Crystal & Space group & System & Theory & Remark & Cell spin magnetic moment [μB] & Highest spin moment of any atom [μB] \\
\hline
B4 MgSe & - & Bi atom occupying a Mg lattice site, 1 out of 24 & PBEsol & - & 1 & 0.326 \\
θ-Al2O3 & C2/m & Mg substituting for Al (6-fold site), 1 in 12 & r²SCAN & - & 1 & 0.122 \\
Ac$_{2}$SiBr$_{2}$ & - & neutral vacant Br site in a sheet, 35-atom supercell & r2SCAN+D4 & doubtful & 0.500 & 0.010 \\
tetragonal Ni$_{2}$FeS$_{4}$ & I4$_{1}$/amd & neutral Ni on the S site, 28-atom supercell & HSE06 & doubtful & 7.997 & 3.495 \\